compound & case & method & remark & thermochemical threshold at 0 K [eV] \\
\hline
the gas-phase ion-pair formation e⁻ + RuCp(allyl) → Ru(allyl)⁺ + Cp⁻ + e⁻ & - & PBE0-D3(BJ)//ωB97X-D3(BJ) & not checked against measurements & 9.04 \\
gas-phase dissociative ionization e⁻ + GeMe(SiH3) → GeMe + SiH3⁺ + 2 e⁻ & - & ωB97M-V//ωB97X-D3(BJ) & not checked against measurements & 10.37 \\
dissociation of an isolated BFCl$_{2}$ molecule into BFCl and Cl⁻ upon capture of a free electron & - & CCSD(T)//ωB97X-D3(BJ) & not checked against measurements & 1.61 \\
the gas-phase dissociative ionization e⁻ + SeCl(OMe) → SeCl + OCH3⁺ (rearranged) + 2 e⁻ & - & ωB97M-V//ωB97X-D3(BJ) & not checked against measurements & 9.43 \\
dissociation of an isolated YH$_{2}$ molecule into YH and H⁻ upon capture of a free electron & - & CCSD(T)//ωB97X-D3(BJ) & not checked against measurements & 1.75 \\
gas-phase DEA reaction SiHFBr$_{2}$ + e⁻ → SiFBr$_{2}$⁻ + H & - & r2SCAN-D4//ωB97X-D3(BJ) & not checked against measurements & 0.92 \\
gas-phase ion-pair process e⁻ + SiCl$_{2}$(OH) → SiCl$_{2}$⁺ + OH⁻ + e⁻ & - & ωB97M-V//ωB97X-D3(BJ) & not checked against measurements & 11.31 \\
gas-phase reaction e + Si(CF$_{3}$)F → Si(CF$_{3}$) + F⁺ + 2e & - & B2GP-PLYP-D3(BJ)//ωB97X-D3(BJ) & not checked against measurements & 23.57 \\
gas-phase dissociative ionization e⁻ + TaCl2(OMe) → TaCl(OMe)⁺ + Cl + 2 e⁻ & - & r2SCAN-D4//ωB97X-D3(BJ) & not checked against measurements & 11.89 \\
gas-phase ion-pair formation e⁻ + Mo(CO)(PMe3) → Mo(CO)⁻ + PMe3⁺ + e⁻ & - & PBE0-D3(BJ)//ωB97X-D3(BJ) & not checked against measurements; a ground state's spin is unsure & 8.51 \\
the gas-phase dissociative ionization e⁻ + SiH3(Me-amd) → SiH2(Me-amd) + H⁺ + 2 e⁻ & Me-amd: N,N'-dimethylacetamidinato & CCSD(T)//ωB97X-D3(BJ) & not checked against measurements & 17.49 \\
electron-induced dipolar dissociation of gaseous CuO$_{2}$ into O⁻ and CuO⁺ & - & PBE0-D3(BJ)//ωB97X-D3(BJ) & not checked against measurements; the double hybrid and the other functionals disagree; a ground state's spin is unsure & 10.63 \\
gas-phase dissociative ionization e⁻ + EtCOMe → CH3C(O)CH2 + CH3⁺ + 2 e⁻ & parent molecule: 2-butanone & B2GP-PLYP-D3(BJ)//ωB97X-D3(BJ) & this method's mean absolute error is over its lab check's limit & 13.28 \\
the gas-phase dissociative electron attachment e⁻ + AcOH → OAc + H⁻ & parent molecule: acetic acid & CCSD(T)//ωB97X-D3(BJ) & not checked against measurements & 3.94 \\
the gas-phase dissociative electron attachment e⁻ + PtHMe3 → PtHMe2⁻ + CH3 & - & PBE0-D3(BJ)//ωB97X-D3(BJ) & not checked against measurements & -0.17 \\
the gas-phase dissociative electron attachment e⁻ + ReOF → ReO⁻ + F & - & ωB97M-V//ωB97X-D3(BJ) & not checked against measurements & 4.28 \\
gas-phase dissociative electron attachment e⁻ + MgCp → Mg + Cp⁻ & - & ωB97M-V//ωB97X-D3(BJ) & not checked against measurements & -0.07 \\
gas-phase reaction e + GeH$_{3}$I → GeH$_{2}$I + H⁺ + 2e & - & r2SCAN-D4//ωB97X-D3(BJ) & not checked against measurements & 16.91 \\
gas-phase reaction e + SiHFBrI → SiHFBr + I⁺ + 2e & - & r2SCAN-D4//ωB97X-D3(BJ) & not checked against measurements & 13.50 \\
gas-phase dissociative electron attachment e⁻ + SiH(NsBu2) → SiH + NsBu2⁻ & - & B2GP-PLYP-D3(BJ)//ωB97X-D3(BJ) & not checked against measurements & 3.17 \\
gas-phase dissociative ionization e⁻ + guan → (CH3)2NC(N)NCH(CH3)2 + iPr⁺ + 2 e⁻ & parent molecule: the neutral radical of the N,N'-diisopropyl-2-dimethylamidoguanidinato ligand & ωB97M-V//ωB97X-D3(BJ) & not checked against measurements & 10.33 \\
gas-phase reaction e + WOCl$_{4}$(AsH$_{3}$) → WCl$_{4}$(AsH$_{3}$) + O⁺ + 2e & - & ωB97M-V//ωB97X-D3(BJ) & not checked against measurements & 19.31 \\
the gas-phase dissociative ionization e⁻ + SiMe2(OH)2 → SiMe(OH)2⁺ + CH3 + 2 e⁻ & - & B2GP-PLYP-D3(BJ)//ωB97X-D3(BJ) & not checked against measurements & 10.24 \\
gas-phase dissociative ionization e⁻ + C2F5CH=CH2 → CH2CHCF2 + CF3⁺ + 2 e⁻ & parent molecule: 3,3,4,4,4-pentafluoro-1-butene & B2GP-PLYP-D3(BJ)//ωB97X-D3(BJ) & this method's mean absolute error is over its lab check's limit & 12.57 \\